| formula | space group | case | functional | remark | defect formation enthalpy ΔHf [eV] |
|---|---|---|---|---|---|
| Ag1 Ga2 La2 | #12 | neutral vacant La site (11-fold site), 30-atom simulation cell, with respect to the elemental phases | DFT-r2SCAN | - | 3.14 |
| Ba2 In3 Pd4 Zn1 | #21 | neutral Pd on the In site (4-fold site), 30-atom simulation cell, with respect to the elemental phases | DFT-r2SCAN | - | 0.54 |
| Cu1 Ga3 Ir4 | #139 | neutral vacant Cu site, 32-atom simulation cell, with respect to the elemental phases | SevenNet-l3i5 (machine-learned potential) | - | 0.78 |
| Pd1 Sb1 Sr1 | #194 | neutral Sr on the Sb site, 24-atom simulation cell, with respect to the elemental phases | DFT-PBEsol | doubtful | 2.24 |
| Ge3 Hf5 N1 | #193 | neutral C interstitial, 36-atom simulation cell, with respect to the elemental phases | SevenNet-l3i5 (machine-learned potential) | - | 1.35 |
| Ge2 Ru3 Sc3 Si1 | #189 | neutral vacant Sc site, 27-atom simulation cell, with respect to the elemental phases | DFT-HSE06 | doubtful: it includes the strain energy of another functional's geometry | 4.35 |
| As1 Nb2 P2 Ta1 | #44 | neutral As self-interstitial, 48-atom simulation cell, with respect to the elemental phases | OFR2 | doubtful: it includes the strain energy of another functional's geometry | 4.30 |
| Bi2 O6 Zn1 | #162 | neutral vacant O site, 27-atom simulation cell, with respect to the elemental phases | MACE-MPA-0 (machine-learned potential) | - | 0.02 |
| Cu1 Ga1 Zr1 | #44 | neutral Cu on the Zr site (site 2 of 2), 24-atom simulation cell, with respect to the elemental phases | DFT-PBEsol | - | 2.19 |
| C1 Si1 Ti1 V1 | #25 | neutral vacant vanadium site (12-fold site), 32-atom simulation cell, with respect to the elemental phases | DFT-r2SCAN | - | 2.53 |
| Ni4 Sb2 Y1 | #136 | neutral Sb on the Y site, 28-atom simulation cell, with respect to the elemental phases | TM | doubtful: it includes the strain energy of another functional's geometry | 3.87 |
| Ca1 Cr2 Hf1 O6 | #146 | neutral vacant O site (4-fold site), 40-atom simulation cell, with respect to the elemental phases | DFT-r2SCAN | - | 5.35 |